Compound, System, Method, Remark, Isotropic hyperfine parameter a for ¹⁷O [MHz], ¹⁷O dipolar hyperfine coupling T (A∥ = a_iso + 2T) [MHz], CQ(¹⁷O) [MHz], N↑ − N↓ in the atom's Voronoi cell [electrons]
ferroelectric orthorhombic HfO2, "Al_Hf-F_O, charge -1, spin 1/2, on the O site with 3 Hf at a mean 2.10 Å, about C1 symmetry, nucleus: O with 4 Hf at 2.10 to 2.27 Å, 2.27 Å from the atom with the most spin", DD-PBE0 on HSE06 geometries, this charge is never the stable one; the electron may be partly the host's own, -14.3, -6.81, 1.10, 0.093